r²SCAN run on tungsten impurity at the (20-21)[1-210] symmetric tilt boundary in hexagonal close-packed ruthenium, X_Ru substitutional at the GB, distance to GB plane 3.5 Å, one X atom per 0.72 nm² (remark: this method missed its lab check) finished: ΔE_seg (bulk Ru substitutional reference, negative = exothermic segregation) = -0.04 eV